Formula; Theory; Remark; Result
a single Ni adatom on TiN(111), with a full layer of NH in the places of the next N; RPBE; "the same calculation in r2SCAN+rVV10 missed its lab check on barriers; an idealized termination"; hopping diffusion barrier in the easiest direction 1.076 eV
a single Al adatom on monolayer MoS2; rev-vdW-DF2; the same calculation in r2SCAN+rVV10 missed its lab check on barriers; hopping diffusion barrier in the easiest direction 0.186 eV
a single Ru adatom on Ru(0001) with Sb in a quarter of its top layer; PBEsol; "not checked against measurements; functionals disagree on its spin; the added element's arrangement is assumed"; "hopping diffusion barrier in the easiest direction 0.674 eV; barrier for exchange with a surface atom 0.862 eV"
single Ru adatom on the Cu(100) surface whose outermost layer is one-quarter Si; r2SCAN+rVV10; "not checked against measurements; the adatom is metastable, as it's lower once it enters or rearranges the surface; functionals disagree on its spin; the added element's arrangement is assumed"; "hopping diffusion barrier in the easiest direction 1.505 eV; barrier for exchange with a surface atom 0.181 eV"
single Co adatom on a 1-ML pseudomorphic W overlayer on Mo(110); PBEsol; "not checked against measurements; functionals disagree on its spin; the added element's arrangement is assumed"; hopping diffusion barrier in the easiest direction 0.643 eV
a single Al adatom on Al(111) with Ge in a quarter of its top layer; RPBE; "not checked against measurements; the added element's arrangement is assumed"; "hopping diffusion barrier in the easiest direction 0.110 eV; barrier for exchange with a surface atom 0.171 eV"
lone ruthenium atom on rhodium (111) carrying 25% of a monolayer of carbon; RPBE; "not checked against measurements; the adatom is metastable, as it's lower once it enters or rearranges the surface; the added element's arrangement is assumed"; hopping diffusion barrier in the easiest direction 1.768 eV
a single Ta adatom on Ir(111); RPBE; the same calculation in r2SCAN+rVV10 missed its lab check on barriers; hopping diffusion barrier in the easiest direction 0.556 eV
one molybdenum atom adsorbed on a 1T-phase HfS₂ monolayer; HSE06//r2SCAN+rVV10; "the same calculation in r2SCAN+rVV10 missed its lab check on barriers; assumes that the spin changes freely along the path"; hopping diffusion barrier in the easiest direction 1.425 eV
Al monomer on Ni(111); RPBE; the same calculation in r2SCAN+rVV10 missed its lab check on barriers; hopping diffusion barrier in the easiest direction 0.069 eV
H monomer on Pt(111); RPBE; the same calculation in r2SCAN+rVV10 missed its lab check on barriers; hopping diffusion barrier in the easiest direction 0.070 eV
single Au adatom on the Au(100) surface; RPBE; the same calculation in r2SCAN+rVV10 missed its lab check on barriers; "hopping diffusion barrier in the easiest direction 0.525 eV; barrier for exchange with a surface atom 0.209 eV"
single W adatom on the W(100) surface; PBEsol; "the same calculation in r2SCAN+rVV10 missed its lab check on barriers; probably depends on the cell's size"; "hopping diffusion barrier in the easiest direction 1.920 eV; barrier for exchange with a surface atom 2.009 eV"
isolated Ru adatom on strained Ta(110) (in-plane εxx = εyy = −3%); PBEsol; not checked against measurements; hopping diffusion barrier in the easiest direction 0.616 eV
a single Ta adatom on bare AlN(10-10); rev-vdW-DF2; "the same calculation in r2SCAN+rVV10 missed its lab check on barriers; assumes that the spin changes freely along the path"; "hopping diffusion barrier in the easiest direction 0.820 eV; hopping diffusion barrier in the second easiest direction 3.269 eV"
isolated Si atom on pristine Pnma-NiSi(010) (b < a, c); r2SCAN+rVV10; "this method missed its lab check on barriers; the thin slab distorts; the surface is metastable, as it has a lower form"; "hopping diffusion barrier in the easiest direction 1.050 eV; hopping diffusion barrier in the second easiest direction 1.342 eV"
single N atom adsorbed on clean ZrN(100); r2SCAN+rVV10; "this method missed its lab check on barriers; the program warned about an electronic state"; hopping diffusion barrier in the easiest direction 0.678 eV
single Co atom adsorbed on clean RuAl(110); RPBE; the same calculation in r2SCAN+rVV10 missed its lab check on barriers; hopping diffusion barrier in the easiest direction 0.593 eV
Ta monomer on Ti(0001); RPBE; the same calculation in r2SCAN+rVV10 missed its lab check on barriers; hopping diffusion barrier in the easiest direction 0.052 eV
single Ti atom adsorbed on clean GaN(10-10); HSE06//r2SCAN+rVV10; "the same calculation in r2SCAN+rVV10 missed its lab check on barriers; the adatom is metastable, as it's lower once it enters or rearranges the surface; assumes that the spin changes freely along the path"; "hopping diffusion barrier in the easiest direction 0.675 eV; hopping diffusion barrier in the second easiest direction 2.572 eV"
single Cu adatom on the Co(0001) surface whose outermost layer is one-quarter Mo; RPBE; "not checked against measurements; the added element's arrangement is assumed"; hopping diffusion barrier in the easiest direction 0.252 eV
adsorbed Ag monomer on Si(100)-(2×1) with one H at each end of every surface dimer; PBEsol; "the same calculation in r2SCAN+rVV10 missed its lab check on barriers; it lies within the top layers, so is no ordinary adatom"; "hopping diffusion barrier in the easiest direction 0.254 eV; hopping diffusion barrier in the second easiest direction 0.758 eV"
a single Rh adatom on graphene; rev-vdW-DF2; the same calculation in r2SCAN+rVV10 missed its lab check on barriers; hopping diffusion barrier in the easiest direction 0.226 eV
single Co adatom on bare α-quartz SiO2(0001), closed by siloxane bridges; PBEsol; the same calculation in r2SCAN+rVV10 missed its lab check on barriers; "hopping diffusion barrier in the easiest direction 0.094 eV; hopping diffusion barrier in the second easiest direction 0.101 eV"